Computed values

tetragonal ordered Ga0.5Al0.5P (#115), uniaxial strain ε = +3% along [100] | PET-OMat-S (machine-learned potential) | total energy per atom referenced to zero strain 6.942 meV atom⁻¹ | uniaxial tensile stress (negative in compression) 3.506 GPa
Pb3SnS4 (R-3m), -1.2% biaxial strain in the (0001) plane | SevenNet-0 (machine-learned potential) | total energy per atom referenced to zero strain 1.401 meV atom⁻¹ | average in-plane stress (σ_xx + σ_yy)/2 (tensile > 0) -0.701 GPa
GaAl4N2P3 (I-4m2), +1.6% biaxial strain in the (001) plane | SG4 | total energy per atom referenced to zero strain 3.376 meV atom⁻¹ | average in-plane stress (σ_xx + σ_yy)/2 (tensile > 0) 2.212 GPa
marcasite FeS2, biaxially strained by +0.75% in the (001) plane | r2SCAN | total energy per atom referenced to zero strain 1.599 meV atom⁻¹ | average in-plane stress (σ_xx + σ_yy)/2 (tensile > 0) 2.697 GPa